DFT results

Compound & System & Theory & Shortest N-Cu distance [Å] & Bader charge of the N solute [e] & Voronoi volume of the N solute [Å³] \\
\hline
interstitial N solute at the asymmetric 52.2° Σ75 (3 -4 0)/(2 -11 10) boundary in fcc Cu & site ranked 64 of 90 from the most stable by a learned potential, 1.04 solute atoms per nm² & DFT-r2SCAN & 1.90 & -1.25 & 7.4 \\